## NiPd₃ in No. 123, (100) surface, terminated by a half-occupied layer of NiPd over 2 Pd
r²SCAN results
Ni magnetic moment (topmost sites, within atomic spheres): 1.18 μB
Pd magnetic moment (topmost sites, within atomic spheres): 0.29 μB

## C₁₀H₈CoN₂S₂ in No. 15, (11-1) surface, terminated by H (out of CoH) over C, N, H (out of CH), C, a half-occupied layer of C, H, C (out of CH), C, C₄H₄S₂, CN, H, Co (out of CoH) and CoH
r2SCAN+rVV10 results
Co magnetic moment (topmost sites, within atomic spheres): 2.20 μB

## Sr3Fe2WO9 in C2/m, (110) surface, ending in half a plane of Fe over O (out of SrO3), half a plane of Fe, SrO2 (out of SrO3), half a plane of Fe and SrO
r2SCAN+U results
Fe magnetic moment (topmost sites, within atomic spheres): 3.42 μB

## Fe₂MoAl in No. 225, (100) surface, terminated by a half-occupied layer of Fe over MoAl
r²SCAN results
Fe magnetic moment (topmost sites, within atomic spheres): 2.89 μB

## epsilon-Fe2N in P-31m, (11-21) surface, ending in half a plane of N over 3 Fe
r²SCAN results
Fe magnetic moment (topmost sites, within atomic spheres): 2.58 μB

## CrTa₂Se₆ in No. 12, (10-1) surface, terminated by a half-occupied layer of Se over Se, Ta, a half-occupied layer of Se and Cr
r2SCAN+rVV10 results
Cr magnetic moment (topmost sites, within atomic spheres): 2.73 μB

## RbTiBr3 in P-1, (011) surface, ending in RbBr over 2 Br
r2SCAN+U+rVV10 results
Ti magnetic moment (topmost sites, within atomic spheres): 1.57 μB

## Ni₅Pt₃ in No. 65, (221) surface, terminated by Ni₅Pt₃ over Ni₅Pt₃
r²SCAN results
Pt magnetic moment (topmost sites, within atomic spheres): 0.34 μB
Ni magnetic moment (topmost sites, within atomic spheres): 1.02 μB